{"formula": "Si(100)-(2×1), with one NH2 and one H on each dimer, and every NH2 on the same side of the row", "case": "etch step (*Si)2(*SiH)Si(NH2) + H2O(g) + H2O(g) → (*Si)(*SiH)Si(NH2)(OH) + *SiH + H2O(g) (H2O breaking the Si-Si back bond, with a second H2O as the proton's relay), 1.18 nm² cell", "xc": "transition-state theory on HSE06-D3(BJ)//r2SCAN+rVV10 with a ωB97M-V cluster correction", "remark": "r2SCAN+rVV10 missed its lab check on barriers", "log₁₀ of the surface reaction rate constant k (s⁻¹) from the adsorbed state at 25 °C": -19.6, "log₁₀ of the surface reaction rate constant k (s⁻¹) from the adsorbed state at 250 °C": -6.4, "log₁₀ of the surface reaction rate constant k (s⁻¹) from the adsorbed state at 600 °C": 0.6}
{"formula": "aqueous oxidation of the Si-P bond of SiH2(OH)-PH2 (a cluster model of phosphorus-doped silicon) by H2O2", "case": "multistep oxidation in 1 M etchant with 3 extra explicit solvent waters", "xc": "LC-ωPBE-D3(BJ)/SMD//B3LYP-D4", "remark": "this method missed its lab check", "ΔG(separated reactants → reactant complex) at 25 °C [kJ mol⁻¹]": 24.4, "Gibbs free energy of the first intermediate (adduct) relative to the separated reactants at 25 °C [kJ mol⁻¹]": 79.8, "Gibbs free energy of the second transition state (H transfer) relative to the separated reactants at 25 °C [kJ mol⁻¹]": 89.4, "ΔG(separated reactants → adduct Int2) at 25 °C [kJ mol⁻¹]": 46.0, "Gibbs energy of the third transition state relative to the separated reactants (P-O forms, Si-P breaks, O-O breaks and 2 H transfers, 25 °C) [kJ/mol]": 125.2, "G(product complex) − G(separated reactants) at 25 °C [kJ mol⁻¹]": -401.4}
{"formula": "amorphous InGaZnO4 with 6.9 OH groups/nm²", "case": "O atom (in C3H8AlO2; bonded to H and Al) of the adsorbed product of the step O-AlMe(OiPr)* + H2O → O-Al(OH)(OiPr)* + CH4 (earlier: AlMe2(OiPr) monomer binds at O-H and loses Me as CH4), at a coverage of 0.86/nm²", "xc": "HSE06 ΔSCF on r2SCAN+rVV10 geometries", "remark": "its lab check passed, but had no case like this; one small patch, and a learned potential made the glass; the surface is metastable, as it has a lower form; the product may have lower forms", "oxygen 1s ionisation energy referred to the adsorbate-free surface's vacuum level after calibration against a single measured line [eV]": 536.60, "XPS chemical shift of O 1s from the substrate component [eV]": 2.06}
{"formula": "wurtzite aluminum nitride", "sg": "No. 186", "case": "aluminum-on-nitrogen antisite defect (Al_N), charge -1, spin 1/2, about Cs symmetry, nucleus: N with 4 Al at 1.86 to 1.91 Å, 3.15 Å from the atom with the most spin, mean of 2 alike", "xc": "HSE06 hybrid DFT", "isotropic ¹⁴N hfcc [MHz]": 21.7, "b(¹⁴N) in A∥ = a + 2b [MHz]": 3.45, "net unpaired spin inside the atomic Voronoi polyhedron [electrons]": 0.072, "N_s↑ − N_s↓ in the atom's PAW sphere [electrons]": 0.008, "N_p↑ − N_p↓ in the atom's PAW sphere [electrons]": 0.044}
{"formula": "amorphous Si3N4 with 4.3 NH2 and 4.3 NH per nm²", "case": "reaction N-H* + Hf(NMe2)4 → N-Hf(NMe2)3* + HNMe2 (Hf(NMe2)4 = tetrakis(dimethylamido)hafnium), 1.16 nm² cell, gas at 10 Pa", "xc": "transition-state theory on r2SCAN+rVV10", "remark": "this method missed its lab check on sticking probabilities; crowded by its periodic images; its edge-sharing tetrahedra may be unusually reactive; one patch of a glass that a learned potential made; the adsorbed molecule has a nearly broken bond; the slab has a lower form", "k_B T² d ln k/dT for the reaction from the adsorbed state at 250 °C [eV]": 0.24, "log10(ν / s⁻¹) of the reaction out of the adsorbed state at 250 °C": 13.1, "log k (base 10, k in s⁻¹) for the surface reaction from the adsorbed state at 250 °C": 10.8}
{"formula": "α-cristobalite SiO2(101) with a single-silanol density of 4.9 nm⁻²", "case": "band of the Si-O stretch of OH bonded to Si (mixed with the bend of OH bonded to Si; motion of the slab's own bonds; 3 modes per cell) at the reacting site before the step O-H* + MoOCl4 → O-MoOCl3* + HCl, 1.6 nm² surface cell", "xc": "rev-vdW-DF2", "remark": "such values missed their lab check in r2SCAN+rVV10", "mean harmonic wavenumber weighted by IR intensity [cm^-1]": 893}
{"formula": "MoO(OH)Br2* + H* → MoOBr2* + H2O* step on the (321) surface of Mo", "xc": "rev-vdW-DF2", "remark": "this method puts whole depositions too far uphill; a pose with a barely broken bond is lower", "ΔE_r (each adsorbed species calculated separately) [eV]": 1.21}
{"formula": "amorphous Al2O3 with 7.2 OH/nm²", "case": "dicarbonyl(methylcyclopentadienyl)(nitrosyl)molybdenum adsorbed on a full inhibitor layer of (dimethylamino)trimethylsilane (bound by SiMe3(NMe2) + H* → SiC3H9* + C2H7N; 2.7 per nm²), surface cell area 1.11 nm²", "xc": "transition-state theory on HSE06-D3(BJ)//r2SCAN+rVV10", "remark": "not checked against measurements; one patch of a glass that a learned potential made; the slab has a lower form; with estimated vibrations", "Arrhenius activation energy for molecular desorption (250 °C) [eV]": 0.69, "decadic logarithm of the molecular desorption rate constant in s⁻¹ at 150 °C": 9.6, "decadic logarithm of the molecular desorption rate constant in s⁻¹ at 250 °C": 11.2, "decadic logarithm of the molecular desorption rate constant in s⁻¹ at 350 °C": 12.3}
{"formula": "fluorinated monoclinic ZrO2(-111), with 18.0 F per nm²", "case": "reaction Zr(NMe2)3* + F* → Zr vacancy + ZrF(NMe2)3(g) at a top Zr atom (originally bonded to already come out onto the surface, 6.4 Å from its site, and has 6 F), in a rebuilt form of the surface, 1.33 nm² cell", "xc": "r2SCAN+rVV10", "remark": "not checked against measurements; includes a rearrangement of the surface; the surface has many rebuilt forms, and lower ones may exist; the surface is metastable, as it has a lower form", "desorption energy of the etching product [eV]": 2.77}
{"formula": "interstitial Al atom in a-SiOₓ (x = 1.5)", "case": "charge state +3, averaged over the lowest-energy site in each cell", "xc": "r2SCAN meta-GGA", "remark": "the glass is a bond-switching model", "total spin moment M_tot [Bohr magnetons]": 0}
{"formula": "the gas-phase dissociative ionization e⁻ + NbF2Cl3 → NbFCl3⁺ + F + 2 e⁻", "xc": "r2SCAN-D4//ωB97X-D3(BJ)", "remark": "not checked against measurements", "thermochemical threshold at 0 K [eV]": 12.68}
{"formula": "gaseous Al(N(CH3)2)Cl2", "case": "10 Pa partial pressure, N2 buffer gas at 100 Pa", "xc": "unimolecular rate theory on ωB97M-V//PBE0-D3(BJ)", "remark": "this method missed its lab check on main-group rates", "common logarithm of the total one-step unimolecular decomposition rate constant, in s⁻¹, at 100 °C": -9.9, "common logarithm of the total one-step unimolecular decomposition rate constant, in s⁻¹, at 200 °C": -5.0, "common logarithm of the total one-step unimolecular decomposition rate constant, in s⁻¹, at 300 °C": -1.8, "common logarithm of the total one-step unimolecular decomposition rate constant, in s⁻¹, at 400 °C": 0.5, "T_dec (total one-step unimolecular decomposition rate = 0.01 s⁻¹) [°C]": 290}
{"formula": "monoclinic (P21/c) Hf0.5Zr0.5O2 with Lu on 3.12% of the cation sites and Ta on 3.12% of the cation sites", "case": "stress-free, one quasi-random Hf15Zr15LuTaO64 cell", "xc": "r2SCAN+rVV10", "average low-frequency dielectric constant at constant strain": 18.7, "lowest principal clamped static permittivity ε^S": 15.2, "middle eigenvalue of the static dielectric tensor at fixed strain": 19.6, "maximum principal static dielectric constant, strain-clamped": 21.3}
{"formula": "gaseous CdMe2", "case": "name: dimethylcadmium", "xc": "r2SCAN-D4//ωB97X-D3(BJ)", "remark": "this method's mean absolute error is over its lab check's limit", "IE_v [eV]": 8.74}
{"formula": "Ta at the Ru(0001)/β-Si3N4(0001) coincidence interface", "case": "solute at the most open of the Ru sites, 1.58 nm² of interface per solute, matching 25:3 surface unit cells, rotated 30°, Si3N4 at 2.6% and 2.6% strain", "xc": "r2SCAN meta-GGA", "remark": "not checked against measurements; an idealized interface, with no sites tried inside the Si3N4", "energy change on moving the solute from a substitutional site in bulk Ru to the segregation site [eV]": -0.53}
{"formula": "gaseous Cu(acac)(PH3)", "case": "acac: acetylacetonato", "xc": "PBE0-D3(BJ)", "dipole moment [D]": 1.87, "highest occupied molecular orbital eigenvalue, ε_HOMO [eV]": -5.92, "calculated energy difference between the LUMO and the HOMO [eV]": 5.24, "ZPVE [kJ mol⁻¹]": 366.5, "standard entropy S° at 298 K [J/(mol K)]": 476, "harmonic frequency of the strongest IR band [cm^-1]": 1654}
{"formula": "the gas-phase dissociative electron attachment e⁻ + CoF → Co + F⁻", "xc": "ωB97M-V//ωB97X-D3(BJ)", "remark": "not checked against measurements; a ground state's spin is unsure; spin-contaminated", "thermochemical threshold at 0 K [eV]": 1.53}
{"formula": "zinc-blende-type ZnO alloyed with Ca at a cation fraction of 25%", "case": "fully relaxed, single Zn36Ca12O48 SQS", "xc": "HSE06 on r2SCAN+rVV10 geometries", "remark": "not checked against measurements", "relative energy (wurtzite phase = 0) [meV per formula unit]": 49.3}
{"formula": "gas-phase DEA channel ZnCl(NH2) + e⁻ → ZnCl⁻ + NH2", "xc": "r2SCAN-D4//ωB97X-D3(BJ)", "remark": "not checked against measurements", "thermochemical threshold at 0 K [eV]": 1.28}
{"formula": "beta-gallium oxide", "case": "lithium at an interstitial site (Li_i), direction-averaged, q = +1, n_def = 1e20 cm⁻³, carrier-phonon scattering not included", "xc": "r2SCAN + T-matrix and Boltzmann transport", "remark": "this method missed its lab check on dopants that give free carriers; the defect's scattering is probably a little low; probably a little high, from the phonon mesh", "decrease in the lattice contribution to the thermal conductivity at 300 K [%]": 13, "additional thermal resistivity at 300 K [m K/kW]": 8.0}
{"formula": "a free-standing (101) film of 8 cation layers cut from polar orthorhombic (Pca21) HfO2", "case": "polar axis c, with 1 × (F⁻ added on the positive face and H⁺ added on the negative face) per 36 Å² cell", "xc": "one-shot HSE06 on r2SCAN+rVV10 orbitals and geometries", "remark": "not checked against measurements; sensitive to the arrangement of H", "ionization energy shift with respect to the bare film (referenced to the bulk band edge, average of both faces) [eV]": -0.17}
{"formula": "RhSi", "sg": "P213", "case": "Rh vacancy", "xc": "r2SCAN meta-GGA", "remark": "this method missed its lab check on diffusion in compounds", "effective formation energy at 300 °C and exact stoichiometry [eV]": 1.14}
{"formula": "BN", "sg": "F-43m", "case": "interstitial O, in the lowest form on its migration path", "xc": "r2SCAN meta-GGA", "remark": "not checked against measurements", "lowest principal elastic dipole moment at charge 0 (positive sign: defect expands the lattice) [eV]": 15.2, "P_2 (q = 0), elastic dipole tensor eigenvalue with P_1 ≤ P_2 ≤ P_3 (positive for expansion) [eV]": 15.6, "elastic dipole tensor, max. principal value (q = 0, > 0 for expansion) [eV]": 44.6}
{"formula": "gas-phase EI fragmentation pathway CHFBr2 + e⁻ → CFBr2 + H⁺ + 2e⁻", "xc": "r2SCAN-D4//ωB97X-D3(BJ)", "thermochemical threshold at 0 K [eV]": 17.46}